A Ga atom (bonded to 4 O; 2.38 Å from the defect) at interstitial H (charge -1; as a hydroxyl; nearest metals Ga at 2.4 Å, Ga at 2.5 Å, Ga at 2.8 Å, In at 2.9 Å and In at 3.2 Å) in non-crystalline In-Ga oxide of metal composition In:Ga = 1:2 was studied in DFT-r2SCAN (remark: such values missed their lab check; a learned potential made the glass; metals trap two of the electrons, and in HSE06 such forms are almost never as stable as charge +1; includes a lasting rearrangement of the glass), where its ⁷¹Ga QCC (C_Q) equals 13.8 MHz and its quadrupolar asymmetry parameter ηQ equals 0.74. A Ga atom (neighbours O at 1.87, 1.96, 1.97, 1.98 and 2.05 Å; nearest metal In at 3.04 Å; 3.98 Å from the defect) at an O vacancy (charge +2; the missing O was bonded to 4 In; nearest metals In at 2.0 Å, In at 2.3 Å, In at 2.3 Å, In at 2.4 Å and Ga at 3.8 Å) in amorphous 2:3:1 indium-gallium-zinc oxide was studied in DFT-r2SCAN (remark: such values missed their lab check; a learned potential made the glass; includes a lasting rearrangement of the glass), where its ⁷¹Ga QCC (C_Q) equals 14.0 MHz and its quadrupolar asymmetry parameter ηQ equals 0.34. Within DFT-r2SCAN, a Ga atom (bonded to 4 O at 1.82 to 1.87 Å) (the higher in coupling of 2 such) in non-crystalline Ga-Zn oxide of metal composition Ga:Zn = 5:1 (defect-free, melt-quenched sample 7) (remark: such values missed their lab check; a learned potential made the glass) is found to have a ⁷¹Ga QCC (C_Q) of 18.4 MHz and a quadrupolar asymmetry parameter ηQ of 0.35. A Ga atom (bonded to 4 O at 1.79 to 1.91 Å) in amorphous In-Ga oxide (In:Ga = 1:1) (defect-free, quenched sample 7) was studied in HSE06 on r2SCAN geometries (remark: such values missed their lab check; a learned potential made the glass), where its ⁷¹Ga QCC (C_Q) equals 21.6 MHz. A Ga atom (bonded to 4 O; to 5 O without the defect; 2.19 Å from the defect) at an O vacancy with one H 2.8 Å away (charge -1; as H on metal; the missing O was bonded to 3 Ga; the metals nearest to the vacant site are Ga at 1.5 Å, Ga at 1.7 Å, Ga at 2.2 Å, Ga at 3.2 Å and Ga at 3.3 Å) in non-crystalline In-Ga oxide of metal composition In:Ga = 1:5 was studied in DFT-r2SCAN (remark: such values missed their lab check; a learned potential made the glass; metals trap two of the electrons, and in HSE06 such forms are almost never as stable as charge +1), where its ⁷¹Ga QCC (C_Q) equals 23.2 MHz and its quadrupolar asymmetry parameter ηQ equals 0.79. A Ga atom (bonded to 4 O; 3.76 Å from the defect) at an O vacancy holding two H (charge 0; as two H on metals; the missing O was bonded to 3 Ga; nearest metals Ga at 1.8 Å, Ga at 1.9 Å, Ga at 2.0 Å, Ga at 2.8 Å and Ga at 3.2 Å) in amorphous-phase Ga2O3 was studied in LAK on r2SCAN geometries (remark: such values missed their lab check; a learned potential made the glass), where its ⁷¹Ga QCC (C_Q) equals 16.5 MHz. A Ga atom (bonded to 5 O; 3.93 Å from the defect) at an O vacancy (charge +2; the missing O was bonded to 2 Ga and 1 Zn; nearest metals Zn at 1.9 Å, Ga at 1.9 Å, Ga at 3.0 Å, Zn at 3.3 Å and Ga at 3.5 Å) in non-crystalline Ga-Zn oxide of metal composition Ga:Zn = 2:1 was studied in HSE06 on r2SCAN geometries (remark: such values missed their lab check; a learned potential made the glass; the sign means little, as η is near 1), where its ⁷¹Ga QCC (C_Q) equals -10.7 MHz. A Ga atom (bonded to 4 O; 3.78 Å from the defect) at an O vacancy with one H 3.1 Å away (charge -1; as H on metal; the missing O was bonded to 1 In, 2 Ga and 1 Zn; the metals nearest to the vacant site are Zn at 1.6 Å, In at 2.0 Å, Ga at 2.3 Å, In at 3.2 Å and Ga at 3.4 Å) in low-density amorphous InGaZnO4 (5.24 g/cm³) was studied in LAK on r2SCAN geometries (remark: such values missed their lab check; a learned potential made the glass; it may ionize in a larger cell; metals trap two of the electrons, and in HSE06 such forms are almost never as stable as charge +1), where its ⁷¹Ga QCC (C_Q) equals 13.7 MHz. Within DFT-r2SCAN, a Ga atom (bonded to 4 O at 1.80 to 1.88 Å) (the higher in coupling of 2 such) in amorphous Ga-Zn oxide (Ga:Zn = 1:1) (defect-free, quenched sample 6) (remark: such values missed their lab check; a learned potential made the glass; the sign means little, as η is near 1) is found to have a ⁷¹Ga QCC (C_Q) of -10.7 MHz and a quadrupolar asymmetry parameter ηQ of 0.92. A Ga atom (bonded to 4 O; 3.39 Å from the defect) at interstitial H (charge -1; as H on metal; nearest metals Zn at 1.7 Å, Ga at 1.8 Å, Ga at 2.7 Å, Zn at 2.8 Å and Zn at 3.0 Å) in non-crystalline Ga-Zn oxide of metal composition Ga:Zn = 1:2 was studied in LAK on r2SCAN geometries (remark: such values missed their lab check; a learned potential made the glass; usually not the lowest form at this charge; includes a lasting rearrangement of the glass), where its ⁷¹Ga QCC (C_Q) equals -12.9 MHz. Within DFT-r2SCAN, a Ga atom (bonded to 5 O; 3.25 Å from the defect) at interstitial H (charge -1; as H on metal; nearest metals Ga at 1.6 Å, Ga at 1.8 Å, Zn at 2.8 Å, Ga at 3.1 Å and In at 3.2 Å) in amorphous In-Ga-Zn oxide (In:Ga:Zn = 1:4:1) (remark: such values missed their lab check; a learned potential made the glass; usually not the lowest form at this charge) is found to have a ⁷¹Ga QCC (C_Q) of 17.5 MHz and a quadrupolar asymmetry parameter ηQ of 0.69. Within DFT-r2SCAN, a Ga atom (bonded to 4 O at 1.82 to 1.88 Å) in amorphous 3:2:1 indium-gallium-zinc oxide (defect-free, melt-quenched sample 8) (remark: such values missed their lab check; a learned potential made the glass; the sign means little, as η is near 1) is found to have a ⁷¹Ga QCC (C_Q) of 14.8 MHz and a quadrupolar asymmetry parameter ηQ of 0.93.